Simulation summary

amorphous InGaZnO4 with 6.9 OH per nm², band of the symmetric Si-O stretch of O bonded to Ga and Si (mixed with the Ga-O stretch of O bonded to Ga and Si; one mode per cell) at the reacting site after the step O-H* + O-Si(SiCl3)Cl2* → (O)2Si(SiCl3)Cl* + HCl (earlier: Si2Cl6 binds at O-H and loses Cl as HCl; SiCl3 = trichlorosilyl), 1.2 nm² cell by r2SCAN+rVV10 (remark: such values missed their lab check in r2SCAN+rVV10; one small patch, and a learned potential made the glass; the product may have lower forms) → harmonic wavenumber 942 cm-1, harmonic wavenumber with D in place of H 943 cm-1
the reaction Mo((CH3)3CN)2(N(CH3)2)2* → Mo((CH3)3CN)2(CH3NCH2)(N(CH3)2)* + H* on Mo(321) precovered with 5.4 Si per nm², 1.67 nm² cell by rev-vdW-DF2 (remark: this method missed its lab check on clean surfaces' barriers; the clean surface's value is doubtful) → energy of the transition state less that on the clean surface, both relative to the gas 1.85 eV